Al40BiO96Sc23 (C222, orthorhombic) was studied in r²SCAN, where its ΔHf equals -3.44 eV per atom.